- h-BN (space group #194), H_i center: hybrid DFT (HSE06) (1+/1-) transition level above the valence band 3.05 eV, (1+/1-) transition level below the conduction band 2.50 eV
- B4ErNi(100) (space group #55), B-terminated, with B, ErNiB, B, B, ErNiB, B, B, B and B beneath: DFT (r2SCAN) electron work function 4.5 eV
- FeSbSe (space group P21/c), N on Se's site: r2SCAN with HSE06 band edges N_unpaired (q = +3) 2, N_unpaired (q = +2) 1
- CrNbS5(100) (space group #11), S-terminated, with S and S beneath: r2SCAN+rVV10 surface energy σ 0.2 J/m²